Simulation summary

r²SCAN run on Al3Sc in Pm-3m, no. 221, L1_2 structure, uniaxial compression along [110], all other stress components relaxed finished: true compressive stress at 0.8% compression = 1.64 GPa, true compressive stress at 2% compression = 4.28 GPa, true compressive stress at 4% compression = 9.18 GPa, true compressive stress at 6% compression = 15.2 GPa, true compressive stress at 8% compression = 22.4 GPa, true compressive stress at 10% compression = 30.6 GPa